DFT results

Compound & System & Theory & Remark & Electromechanical coupling kt² [%] \\
\hline
wurtzite Al$_{0.83}$Sc$_{0.17}$N with 4.17% La on the cation sublattice & cell and ions relaxed to zero stress, single Al$_{38}$Sc$_{8}$La$_{2}$N$_{48}$ SQS cell & DFT-HSE06 & the same calculation in r2SCAN+rVV10 missed its lab check & 10.4 \\
wurtzite AlN with Zn on 33.3% of the cation sites and Ta on 16.7% of the cation sites & stress-free, one quasi-random Al24Zn16Ta8N48 cell & DFT (LDA) & the same calculation in r2SCAN+rVV10 missed its lab check; linear only in small strains & 14.9 \\
Mg/V co-substituted wurtzite AlN with cation-site fractions of 25% Mg and 12.5% V & cell and ions relaxed to zero stress, single Al$_{30}$Mg$_{12}$V$_{6}$N$_{48}$ SQS cell & r2SCAN+rVV10 & this method missed its lab check; the gap is narrow, which makes responses unsure & 9.5 \\
wurtzite Al0.75Sc0.25N with Ca on 4.17% of the cation sites and Si on 4.17% of the cation sites & stress-free, one quasi-random Al32Sc12Si2Ca2N48 cell & r2SCAN+rVV10 & this method missed its lab check & 14.9 \\
wurtzite Al0.67Sc0.33N with Si on 6.25% of the cation sites and compensating vacancies on 2.08% of the cation sites & stress-free, one quasi-random Al28Sc16Si3N48 cell & r2SCAN+rVV10 & this method missed its lab check & 19.5 \\
wurtzite GaN with Gd on 16.7% of the cation sites & (0001) film at +3% biaxial strain, one quasi-random Ga40Gd8N48 cell & DFT-PBEsol & not checked against measurements & 9.3 \\
wurtzite GaN with Er on 8.33% of the cation sites & stress-free, one quasi-random Ga44Er4N48 cell & DFT (LDA) & not checked against measurements & 3.4 \\
wurtzite GaN with 16.7% In on the cation sublattice & (0001) thin film under +2% biaxial strain, one quasirandom Ga$_{40}$In$_{8}$N$_{48}$ supercell & DFT (LDA) & not checked against measurements & 3.7 \\
wurtzite GaN with 58.3% Sc on the cation sublattice & cell and ions relaxed to zero stress, single Sc$_{28}$Ga$_{20}$N$_{48}$ SQS cell & DFT (LDA) & not checked against measurements & 44.0 \\
wurtzite AlN with Y on 33.3% of the cation sites & (0001) film at -2% biaxial strain, one quasi-random Al32Y16N48 cell & DFT-r2SCAN & the same calculation in r2SCAN+rVV10 missed its lab check & 8.0 \\
wurtzite Al0.67Sc0.33N with Mg on 2.08% of the cation sites and Hf on 2.08% of the cation sites & stress-free, one quasi-random Al30Sc16HfMgN48 cell & DFT-PBEsol & the same calculation in r2SCAN+rVV10 missed its lab check & 26.1 \\
Sr/Ti co-substituted wurtzite AlN with cation-site fractions of 4.17% Sr and 4.17% Ti & cell and ions relaxed to zero stress, single Al$_{44}$Sr$_{2}$Ti$_{2}$N$_{48}$ SQS cell & DFT-PBEsol & the same calculation in r2SCAN+rVV10 missed its lab check & 8.5 \\